We ran RPBE on interstitial C in Co in Fm-3m (ferromagnetic, most stable site, C next to 6 Co) and found that its smallest ħω of the three localized C modes in a rigid host lattice is 74 meV, its intermediate ħω of the three localized C modes in a rigid host lattice is 74 meV and its highest of the three localised-mode energies of carbon (frozen host) is 74 meV.

We ran r2SCAN on C at an interstitial site (C_i) in orthorhombic Ni2Si (dinickel silicide) in Pnma, #62 (lowest-energy site, C coordinated by 2 Si and 4 Ni) and found that its smallest ħω of the three localized C modes in a rigid host lattice is 65 meV, its intermediate ħω of the three localized C modes in a rigid host lattice is 80 meV and its highest of the three localised-mode energies of carbon (frozen host) is 105 meV.

We ran r2SCAN on C diffusing interstitially in hexagonal Ti (titanium) in P63/mmc, #194 (rate-limiting transition state for 3D diffusion, C adjacent to 6 Ti) and found that its lower vibrational energy ħω of C perpendicular to the migration path (host atoms fixed) is 58 meV and its vibrational quantum of C for the higher of two modes orthogonal to the reaction coordinate (rigid host) is 86 meV.

We ran r2SCAN on C at an interstitial site (C_i) in cubic Cu (copper) in Fm-3m, #225 (lowest-energy site, C coordinated by 6 Cu) and found that its smallest ħω of the three localized C modes in a rigid host lattice is 73 meV, its intermediate ħω of the three localized C modes in a rigid host lattice is 73 meV and its highest of the three localised-mode energies of carbon (frozen host) is 73 meV.